When TiRh4Al3 (space group P4/mmm) is calculated with PET-OMat-S (machine-learned potential), the formation energy is -1.03 eV atom⁻¹.

We ran r2SCAN meta-GGA on SrO$_3$ (space group #41) (at 10 GPa) and found that its lowest zone-center optical phonon frequency (negative if imaginary) is 47.37 cm-1, its average high-frequency dielectric constant is 3.029 and its polarization-averaged long-wavelength refractive index is 1.740.

When zinc-blende SrO is calculated with r2SCAN meta-GGA, the cell length a is 5.584 Å, the mass density is 3.952 g/cc, the mean nearest-neighbor separation is 2.418 Å and the mean Sr–neighbor distance (4 nearest neighbors) is 2.418 Å. Measurements on SrO (rock-salt, Fm-3m) find a density of 5.1 g/cm³.

When Ru2O3 (space group Immm) is calculated with HSE06 hybrid DFT (remark: doubtful), the theoretical bandgap is 0.23 eV.

We ran r2SCAN meta-GGA on chalcopyrite-type CuPN$_2$ (-0.8% biaxial strain in the (110) plane) and found that its mean atomic volume is 9.5 Å3/atom.

When Sc2VAlN (space group P4/mmm) is calculated with r2SCAN meta-GGA, the formation energy is -1.02 eV atom⁻¹.

We ran r2SCAN+D3(BJ) on solid hydrogen peroxide (HO) (space group #92) (+0.8% biaxial strain in the (110) plane) and found that its lowest zone-center optical phonon frequency (negative if imaginary) is 95.32 cm-1.

We ran CHGNet 0.3.0 (machine-learned potential) on In4N2PSb (space group P3m1) (-1% biaxial strain in the (0001) plane) (remark: doubtful: it relaxed to a cell whose proportions differ from the given one's by over 8%) and found that its strain energy is 0.815 meV atom⁻¹ and its average of the two in-plane principal stresses (tension taken as positive) is -0.615 GPa.

We ran PET-OMAD-S (machine-learned potential) on GaAl2PAs2 (space group P3m1) (at 4 GPa) and found that its mean atomic volume is 20.9 Å3/atom.

When SrMgOTe (space group #186) is calculated with SevenNet-l3i5 (machine-learned potential) (remark: without LO-TO splitting), the maximum zone-center phonon frequency (no LO-TO splitting) is 544 cm-1.

We ran HSE06 hybrid DFT on SrLaAu$_2$P$_2$ (space group #164) (-3.6% uniaxial strain along [11-20], other dimensions held) and found that its lowest zone-center optical phonon frequency (negative if imaginary) is 65.63 cm-1.

When Zr$_2$Rh$_2$BiSb (space group #115) is calculated with r2SCAN meta-GGA, the mass density is 9.321 g/cc, the mean nearest-neighbor separation is 2.742 Å, the mean Sb–neighbor distance (4 nearest neighbors) is 2.726 Å and the mean Bi–neighbor distance (4 nearest neighbors) is 2.775 Å.

When Li2ScO6I (space group R-3) (at 8 GPa) is calculated with r2SCAN meta-GGA, the theoretical E$_g$^dir is 3.942 eV.

When Sr$_2$Al$_3$Zn (space group #166) is calculated with GGA-PBEsol (remark: without LO-TO splitting), the maximum zone-center phonon frequency (no LO-TO splitting) is 283 cm-1.

When Sr2Ru4Ge2AsP (space group Amm2) (+2% biaxial strain in the (100) plane, other dimensions held) is calculated with r2SCAN meta-GGA (remark: without LO-TO splitting), the maximum zone-center phonon frequency (no LO-TO splitting) is 375 cm-1.

We ran GGA-PBEsol on Rb$_2$AgF$_5$ (space group #123) and found that its lowest zone-center optical phonon frequency (negative if imaginary) is 44.22 cm-1.

When 4Hb-TaS2 (space group P63/mmc) (-2.25% biaxial strain in the (11-20) plane, other dimensions held) is calculated with r2SCAN+D3(BJ), the lowest zone-center optical phonon frequency (negative if imaginary) is 23.59 cm-1.

We ran LDA+U on Y2LuAuZn2 (space group P-3m1) and found that its mean density of states in a window of roughly ±0.2 eV centred on E$_F$ is 0.775 states/eV per atom.

We ran GGA-PBEsol on Hf$_2$FeZn$_3$ (space group #166) and found that its bulk modulus B is 132 GPa.

We ran PET-OMat-S (machine-learned potential) on Mg4VO5 (space group I4/m) (remark: not the ground state) and found that its mean atomic volume is 9.9 Å3/atom.

We ran r2SCAN meta-GGA on TiSnO$_4$ (space group #65) and found that its theoretical E$_g$^dir is 2.211 eV.

We ran r2SCAN+rVV10 on ZrMoSe2Te2 (space group P2/m) (remark: without LO-TO splitting) and found that its maximum zone-center phonon frequency (no LO-TO splitting) is 253 cm-1.

When ordered Sn$_{0.5}$Si$_{0.125}$Ge$_{0.375}$ (space group #160) is calculated with v2-sregTM, the theoretical bandgap is 0.00 eV.

When Ta$_5$Si (space group #166) is calculated with HISS (remark: doubtful: the cells may differ in a second way, such as a distortion that only some of them made, so their differences needn't come from the stated change), the lowest zone-center optical phonon frequency (negative if imaginary) is -94.64 cm-1.